DFT results

Within HSE06, the N_i-Sc_Ga associate in hexagonal GaN (0 charge state, S = 1/2, symmetry close to C1) is found to have a net unpaired spin on all gallium atoms combined of 0.07 electrons, a net unpaired spin on all nitrogen atoms combined of 0.94 electrons and a net unpaired spin on all scandium atoms combined of -0.01 electrons.
Ga_P in ZB InP (charge state +3, total spin 1/2, point group approx. Cs) was studied in PBEsol on HSE06 geometries (remark: this charge is never the stable one), where its net unpaired spin on all gallium atoms combined equals 0.25 electrons, its net unpaired spin on all indium atoms combined equals 0.34 electrons and its net unpaired spin on all phosphorus atoms combined equals 0.41 electrons.